Compound  System  Theory  Widening of the opening (mean in-plane move of the nearest H atoms away from the guest) [Å]  Widening of the opening (mean in-plane move of the nearest C atoms away from the guest) [Å]
one HCl molecule on free-standing graphene with a six-atom hole (one ring) whose 6 rim atoms each carry one H  at the transition state for passing through  r²SCAN+rVV10  0.15  0.07